Computed values

At the r2SCANh level, In24Al7SbP32 (P-43m) shows a V/N of 24 Å³ per atom.
According to DFT (r2SCAN), the (11-3) surface of Y2NiRuO6 (P21/c) has a surface energy of 1.5 J/m^2.
According to DFT (r2SCAN), NbIn31P32 (P-43m) has a mass per unit volume of 4.69 g/cm³, a decomposition energy (negative if stable) of 37 meV/atom and a cohesive energy per atom of 3.32 eV per atom.
According to hybrid DFT (HSE06), Be7HgSi8As4P12 (P1) has an E_form of -0.4 eV per atom.
At the r2SCAN+U level, Sr3FeTiO7 (I4mm) shows a shear modulus of 85 GPa and a Young's modulus of elasticity of 214 GPa.
At the DFT (r2SCAN) level, Li2ZnSnTe4 (I-42m) shows a shear modulus of 13 GPa and a Young's modulus of elasticity of 34 GPa.
According to r2SCAN+rVV10, CuSn2Sb3 (P-3m1) has an average energy of a set of vacancies of 0.59 eV.
According to DFT (r2SCAN), Zr2BS MAX phase has a shear modulus of 108 GPa and a Young's modulus of elasticity of 260 GPa.